Simulation summary

Within r²SCAN, Ni3Mo5N8 (P63/mmc) is found to have a magnetization M of 0.0 Bohr magnetons per atom. Within PBEsol+DMFT at 600 K with J = 0.32 eV and a fixed double counting, paramagnetic, V4BS8 (F-43m) (j: 0.32, double counting: fixed, bands: pbesol, kelvin: 600) is found to have a DMFT spectral gap in the paramagnetic state of 0.0 eV, a mass renormalisation factor within DMFT of 1.40, a coefficient of the T-linear electronic heat capacity per formula unit in DMFT of 27.2 mJ/(mol K²), a largest dynamically screened local magnetic moment along a single axis in the paramagnetic phase (DMFT) of 0.36 Bohr magnetons and a largest instantaneous local magnetic moment along one axis from DMFT of 1.71 Bohr magnetons. Within r2SCAN+U, FeVO(PO4) (C2/c) is found to have an E_f of -2.3 eV/atom. Within PBEsol+DMFT at 600 K, paramagnetic, Nb4Tc2O15 (C2/c) (double counting: following, bands: pbesol, kelvin: 600) is found to have a DMFT spectral gap in the paramagnetic state of 0.0 eV, a mass renormalisation factor within DMFT of 1.39, a coefficient of the T-linear electronic heat capacity per formula unit in DMFT of 18.8 mJ/(mol K²), a largest dynamically screened local magnetic moment along a single axis in the paramagnetic phase (DMFT) of 0.40 Bohr magnetons and a largest instantaneous local magnetic moment along one axis from DMFT of 1.80 Bohr magnetons. WCuSi2 (C2/m) was studied in r²SCAN, where its density ρ equals 9.75 g/cm³, its formation energy ΔEcp relative to the most competing phases equals 20 meV per atom, its cohesive energy (E_coh) equals 5.51 eV/atom and its density of states at the Fermi level equals 0.15 per eV per atom. Within r²SCAN, Sc9Ti16N30 (C2/m) is found to have a density ρ of 4.40 g/cm³, a formation energy ΔEcp relative to the most competing phases of 64 meV per atom, a cohesive energy (E_coh) of 6.44 eV/atom and a density of states at the Fermi level of 0.08 per eV per atom. Within PBEsol+DMFT at 600 K with U = 5.8 eV, J = 0.76 eV and a fixed double counting, paramagnetic, Ti4CrGa3 (I4/mcm) (u: 5.8, j: 0.76, double counting: fixed, bands: pbesol, kelvin: 600) is found to have a DMFT spectral gap in the paramagnetic state of 0.0 eV, a largest dynamically screened local magnetic moment along a single axis in the paramagnetic phase (DMFT) of 2.53 Bohr magnetons and a largest instantaneous local magnetic moment along one axis from DMFT of 3.22 Bohr magnetons. TaMoFe4Al2 (P4/mmm) was studied in r²SCAN, where its bulk modulus B equals 153 GPa. Within r2SCAN+U, Ni2ZrO5 (P21/c) (remark: the magnetic order is undecided) is found to have a highest magnetic moment on any atom of 1.22 Bohr magnetons, a magnetisation μ0M of 0.28 T, a magnitude of the spin polarisation of the Fermi-level density of states of 100 % and a magnetic energy difference ΔE = E_other − EFM (lowest-energy other order) of 0.0 meV per magnetic atom. V2Fe2C3 (C2/m) was studied in r²SCAN, where its bulk modulus B equals 214 GPa. Within r2SCAN+rVV10, Cs2TlGaO4 (I-4) is found to have a V/N of 19 Å3/atom. Within r²SCAN, InW3O9 (P6mm) (spin-restricted) is found to have a density ρ of 7.45 g/cm³, a cohesive energy (E_coh) of 6.15 eV/atom and a density of states at the Fermi level of 0.108 per eV per atom.